Simulation summary

At the LAK ΔSCF on r2SCAN geometries level, an In atom (with a share of the trapped electrons; neighbours O at 2.13, 2.27, 2.27, 2.28 and 2.37 Å; nearest metal Zn at 2.94 Å; 2.2 Å from the defect) at an O vacancy (charge 0; the missing O was bonded to 3 In; nearest metals In at 1.5 Å, In at 2.2 Å, In at 2.6 Å, In at 3.5 Å and Zn at 3.5 Å) in amorphous oxide with a metal composition of In:Ga:Zn = 5:1:6 (remark: not checked against measurements; a learned potential made the glass; includes a lasting rearrangement of the glass) shows an In 3d core-level binding energy shift relative to the In average in the defect-free film of -0.12 eV. According to r2SCAN+rVV10, the band of the antisymmetric C-H stretch of CH3 bonded to C (mixed with the antisymmetric C-H stretch of CH2 bonded to C and Zn; 3 modes per cell) at the reacting site after the step O-H* + ZnEt2 → O-ZnEt* + C2H6 on amorphous InGaZnO₄ slab bearing 6.9 OH per square nanometer of surface (1.2 nm² cell) (remark: such values missed their lab check in r2SCAN+rVV10; one small patch, and a learned potential made the glass; noisy force constants; the product may have lower forms) has a harmonic wave number of the lowest-energy mode in the band of 3053 cm^-1, an ω_harm (highest mode of the band) of 3076 cm^-1, a band position in the harmonic approximation with the electric vector perpendicular to the surface of 3053 cm^-1 and a harmonic wavenumber for an electric field parallel to the surface of 3074 cm^-1. At the PBEsol ΔSCF on r2SCAN+rVV10 geometries level, a surface Al atom (bonded to 6 Ru and 3 Al, and to Co of the adsorbate; level with the adsorbate-free surface's top heavy atom; one of 2 alike) beside intact adsorbed CoCp2 on bare RuAl(110) surface (coverage 1.00 per nm²) (remark: its lab check passed, but had no case like this; partly dissociated, with a bond stretched by over 18%; may be in another magnetic state; at best metastable, as a reacted form is lower) shows an Al 2p3/2 chemical shift referenced to the substrate's own Al 2p3/2 line of 0.06 eV. At the r2SCAN molecular dynamics level, the recoil ejection of W from the surface of (110)-oriented tungsten with 7.1 × 10¹⁴ hydrogen atoms/cm² added to its bare surface (kick along the outward normal to the W atom, which has 10 W-W and 3 W-H bonds to the surface and lies 1.07 Å below the highest atom, 0.85 nm² cell at 0 K, one trajectory after a recoil of 11.34 eV) shows a height gained by the tungsten atom after 16.19 fs of 0.54 Å, a height gained by the tungsten atom after 31.59 fs of 1.02 Å, a height gained by the tungsten atom after 49.19 fs of 1.51 Å, a height gained by the tungsten atom after 71.19 fs of 2.04 Å, a height gained by the tungsten atom after 95.39 fs of 2.51 Å and a height gained by the tungsten atom after 127.33 fs of 3.02 Å. At the r2SCAN+rVV10 on rescaled rev-vdW-DF2 geometries level, a substitutional Pt impurity at a lattice site 4.4 Å beneath the (101̄1) surface of Ru (remark: the same calculation in rev-vdW-DF2 missed its lab check on pure metals) shows an E_sub (Pt replacing Ru, solid Pt and Ru as references) of -0.03 eV. At the HSE06 level, an iridium dopant on a zinc site in ZnO (charge +2, spin 1/2, about Cs symmetry, nucleus: O with 1 Ir at 1.94 Å and 3 Zn at 2.01 to 2.10 Å, 1.94 Å from the atom with the most spin, mean of 2 alike) (remark: sensitive to the k-mesh) shows a PAW-sphere p spin population of the atom of 0.080 electrons. According to RPBE//rev-vdW-DF2, the dissociation of adsorbed HCOOH into adsorbed COOH and H on F-precovered Ir(211) (12.8 F atoms per nm²) (1.09 nm² cell) (remark: not checked against measurements) has a surface reaction energy ΔE, each adsorbate in its own cell of 0.12 eV. At the HSE06 on r2SCAN geometries level, an O atom (bonded to 1 In and 2 Zn at 1.88 to 2.07 Å) in amorphous oxide with a metal composition of In:Ga:Zn = 1:3:2 (defect-free, quenched sample 8) (remark: such values missed their lab check; a learned potential made the glass) shows a ¹⁷O quadrupolar coupling constant C_Q of 5.62 MHz.